Q: What does r2SCAN+rVV10 give for MoO2Cl2 adsorbed on bare TiN(100) (1.16 nm² cell) (remark: not checked against measurements)?
A: The non-dissociative adsorption energy (negative if bound) is -4.87 eV.

Task: estimate the r2SCAN+rVV10 result for methoxytrimethylsilane adsorbed on bare W(110) (1.13 nm² cell).
Answer: non-dissociative adsorption energy (negative if bound) -1.06 eV

Q: What does rev-vdW-DF2//r2SCAN+rVV10 give for MoO2Cl2 adsorbed on a full inhibitor layer of trimethoxy(propyl)silane (bound by Si(nPr)(OMe)3 + H* → SiC5H13O2* + CH4O; 2.8 per nm²), less one molecule per cell, on a-SiO2 (4.1 OH/nm²) (surface cell area 1.45 nm²) (remark: not checked against measurements; one patch of a glass that a learned potential made; the slab has a lower form)?
A: The non-dissociative adsorption energy (negative if bound) is -0.66 eV.

Task: estimate the r2SCAN+rVV10 result for tetrakis(dimethylamido)hafnium adsorbed on a full inhibitor layer of 2,2,6,6-tetramethyl-3,5-heptanedione (enol) (bound by Hthd → C11H19O2* + ½ H2; 1.9 per nm²), less one molecule per cell, on bare Ru(0001) surface (surface cell area 1.57 nm²) (remark: not checked against measurements).
Answer: non-dissociative adsorption energy (negative if bound) -1.18 eV